Calculated properties

r²SCAN predicts that Zr2Te (Pnma) has a density ρ of 7.45 g/cc, a decomposition energy (negative if stable) of 1 meV atom⁻¹, a crystal binding energy relative to isolated atoms of 5.29 eV atom⁻¹ and a Fermi-level density of states of 0.63 per eV per atom.
r²SCAN, for the best-conducting or the mean polarisation gives La$_2$RhSi$_3$ (P6/mmm) (remark: above a zero of ε1 at 0.70 eV that is too damped to count) a lowest plasmon energy (best-conducting or mean polarization) of 14.32 eV.